Calculated properties

trigonal WMoS₂Se₂ (space group P3̄m1, No. 164) by r2SCAN+D3(BJ) => mean electron mass 0.69 electron masses
LuAlO3 (space group R3m), -3% biaxial strain in the (0001) plane, other dimensions held by PBE0@PBE => calculated smallest direct gap 6.732 eV
tetragonal VF₂ (space group P4₂/mnm, No. 136), ε_biax = +1% in the (001) plane, all other strains zero by r2SCAN0 => net moment 1.0 μB per atom
rhombohedral Al₃V₂As₃ (space group R32, No. 155) by PET-OMat-S (machine-learned potential) (remark: without LO-TO splitting) => top optical phonon 381 cm⁻¹
ZrTa6C7 (space group R-3m) by DFT-PBEsol => density of states within about 0.4 eV of the Fermi level 0.295 states/eV per atom, shear modulus (Hill average) 227.2 GPa, Young's modulus (Hill average) 553.7 GPa, elastic constant C11 616.9 GPa, elastic constant C12 161.1 GPa, elastic constant C13 205.0 GPa
orthorhombic Ga₃Al₂As₅ (space group Imm2, No. 44) by DFT-PBE => hole mass (harmonic mean over directions) 0.149 m_e
orthorhombic RuCo (space group Cmmm, No. 65) by PW91 => density of states within about 0.2 eV of the Fermi level 1.538 states/eV per atom, mean Fermi velocity 3.400 10⁵ m/s, spin polarisation near the Fermi level -15.96 %, largest spin moment on one atom 1.627 μB
Ba2Sb2O5 (space group P21/c), +2% biaxial strain in the (001) plane by DFT (r2SCAN) => longest distance from Sb to its first shell of neighbours 2.120 Å, strain normal to the (001) plane -1.178 %
orthorhombic W₃MoN₄ (space group Pmm2, No. 25), +0.8% (100) biaxial strain by DFT-PBE => longest distance from W to its first shell of neighbours 2.227 Å, strain normal to the (100) plane -0.518 %
InGaSe2 (space group I222), -0.5% uniaxial strain along [010] by DFT-PBEsol => lattice constant a 6.484 Å, lattice constant b 7.699 Å, lattice constant c 7.808 Å, density 5.837 g/cm³, mean distance to the nearest neighbour 2.658 Å, shortest distance from Ga to its first shell of neighbours 2.443 Å
tetragonal Ba₂SnTiO₆ (space group P4/mmm, No. 123), -1% (110) biaxial strain by DFT-PBEsol (remark: doubtful) => hole mass (harmonic mean over directions) 1.134 m_e
trigonal TiCoNiSi₆ (space group P3m1, No. 156) by SevenNet-0 (machine-learned potential) => shear modulus (Hill average) 38.87 GPa, Young's modulus (Hill average) 107.7 GPa, elastic constant C11 203.6 GPa, elastic constant C12 138.7 GPa, elastic constant C13 121.1 GPa, elastic constant C33 239.0 GPa
rhombohedral Ru₄Mo₃ (space group R3̄m, No. 166), cell parameters taken from Ru₄Co₃ by DFT-PBEsol => calculated band gap 0.0 eV
ScAl3C3 (space group P63/mmc), +0.5% uniaxial strain along [0001] by DFT-PBEsol => mean transverse strain -0.073 %
orthorhombic InAuO (space group Cmme, No. 67), 3 GPa by DFT (r2SCAN) => longest distance from In to its first shell of neighbours 2.303 Å, change in volume -6.404 %
GdNi9Sn4 (space group I4/mcm) by PBE+U => net moment 0.5 μB per atom